First-principles data

| crystal | space group | system | functional | remark | result |
|---|---|---|---|---|---|
| InGaZnO4 | P2/m | Ga on Zn's site next to interstitial O, Ga and Zn ordered in rows, charge 0, spin 1/2, about C1 symmetry, nucleus: Zn with 6 O at 2.00 to 2.29 Å, 2.29 Å from the atom with the most spin | DD-PBE0 on HSE06 geometries | this charge is never the stable one | ⁶⁷Zn quadrupolar coupling constant CQ -8.55 MHz; Voronoi spin population of the atom 0.014 electrons |
| OH-terminated amorphous SiO2 (4.1 OH nm⁻²) | - | reaction O-H* + HfCl4 → O-HfCl3* + HCl at a full inhibitor layer of butanoic acid (bound by nPrCOOH + OH* → C4H7O2* + H2O; 3.4 per nm²), less one molecule per cell,, at a gas pressure of 10 Pa, in a 1.45 nm² simulation cell | transition-state theory on HSE06-D3(BJ)//r²SCAN+rVV10 | not checked against measurements; an unconfirmed saddle; one patch of a glass that a learned potential made; the separated products may be too high; the slab has a lower form; with estimated vibrations | log₁₀ of the net reaction rate per surface site (s⁻¹) at 150 °C, side reactions ignored 3.5; log₁₀ of the net reaction rate per surface site (s⁻¹) at 250 °C, side reactions ignored 4.1; log₁₀ of the net reaction rate per surface site (s⁻¹) at 350 °C, side reactions ignored 4.1 |
| wurtzite AlN | P63mc | Ir on Al's site, charge +2, no free-carrier scattering, 1e20 defects/cm³ | r²SCAN + T-matrix and Boltzmann transport | this method missed its lab check on dopants that give free carriers | average phonon-defect scattering rate at 2 THz due to the mass difference only 8.2 ns⁻¹; average phonon-defect scattering rate at 3 THz due to the mass difference only 160 ns⁻¹; average phonon-defect scattering rate at 4 THz due to the mass difference only 530 ns⁻¹; average phonon-defect scattering rate at 6 THz due to the mass difference only 86 ns⁻¹; average phonon-defect scattering rate at 8 THz due to the mass difference only 56 ns⁻¹; average phonon-defect scattering rate at 12 THz due to the mass difference only 76 ns⁻¹ |
| a free-standing (001) film of 6 cation layers cut from polar orthorhombic (Pca21) HfO2 | - | polar axis c, 1×2 cell, with 2 × (OH⁻ added on the positive face and H⁺ added on the negative face), doped with 2 Lu for Hf and 1 O vacancy per 52 Å² cell, dopants in the middle layers | one-shot HSE06 on r²SCAN+rVV10 orbitals and geometries | not checked against measurements; sensitive to the arrangement of H; the k-mesh can miss a band edge; 4f levels left out | ionization potential E_vac − E_VBM at the positively polarized surface 7.44 eV; VBM depth below the vacuum level of the negative polar face 7.85 eV; P+ surface electron affinity 1.98 eV; electron affinity of the negative polar surface 2.39 eV; calculated E_gap (counting any surface states) 5.5 eV |